Computed values

hydrogenated amorphous silicon carbonitride (SiCN:H) with 21% H (modelled as Si46N32C26H28), one He atom, at one cell's lowest site, centred 2.52 Å from the nearest atom of the undisturbed glass, closest contact He to H 2.52 Å, at rest by r2SCAN+rVV10 (remark: the glass is a bond-switching model) => highest harmonic normal-mode frequency of the gas species with the glass network fixed 180 cm⁻¹, guest harm. vib. freq. (2nd highest, glass fixed) 70 cm⁻¹
wurtzite AlN with Mg on 8.33% of the cation sites and O on 8.33% of the anion sites, stress-free, one quasi-random Al44Mg4N44O4 cell by r2SCAN+rVV10 => mean net Bader charge of Al 2.50 e, mean net Bader charge of Mg 1.70 e, mean net Bader charge of N -2.50 e, mean net Bader charge of O -1.78 e
a-InGaZnO4 cooled at a rate of 270 × 10¹² K/s, O atom (bonded to 1 Ga and 3 Zn; 3.23 Å from the defect) at an O vacancy (charge +2; the missing O was bonded to 2 In and 2 Zn; nearest metals In at 2.2 Å, In at 2.4 Å, Zn at 2.7 Å, Zn at 2.9 Å and Zn at 3.1 Å) by HSE06 on r2SCAN geometries (remark: such values missed their lab check; a learned potential made the glass) => ¹⁷O quadrupole coupling constant (C_Q) 2.79 MHz
Hf(OEt)4 adsorbed on bare Cu(111), coverage 0.67 per nm², intact by vdW-DF2 (remark: the same calculation in r2SCAN+rVV10 missed its lab check; counts from the monomer, though the vapour can be largely dimers) => adsorption energy E_ads (negative = exothermic) -0.80 eV